DFT results

YPd₄Au₂ (I4/mmm); DFT-r2SCAN; optical reflectivity R at 450 nm: 49 %; optical reflectivity R at 550 nm: 54 %; optical reflectivity R at 633 nm: 57 %; optical reflectivity R at 650 nm: 57 %